First-principles data

* indium(III) sulfide, two-dimensional crystal: HSE06@PBE ionization potential 7.45 eV
* MoTe2, sheet, +1.2% biaxial strain in its plane: DFT (PBE) ionization potential 4.94 eV